Simulation summary

When a neutral S interstitial in Hf2ZrS4Se2 [P3m1] (36-atom cell) is calculated with CAM-B3LYP, the computed widest gap near the Fermi level is 3.855 eV and the computed gap between filled and empty levels is 3.855 eV.
We ran HSE06 on a neutral Ga interstitial in In3GaAs3Sb [P1] (32-atom cell) and found that its computed widest gap near the Fermi level is 0.472 eV and its computed gap between filled and empty levels is 0.000 eV.
We ran HSE06 on Mg₂Cd₃ZnSe₆ [Cm, No. 8] and found that its computed widest gap near the Fermi level is 2.226 eV and its computed gap between filled and empty levels is 2.226 eV.
We ran r2SCAN+rVV10 on the I_Te defect in Ga₂S₂Te [I4₁md, No. 109] (1 out of 6) and found that its computed widest gap near the Fermi level is 2.008 eV and its computed gap between filled and empty levels is 0.000 eV.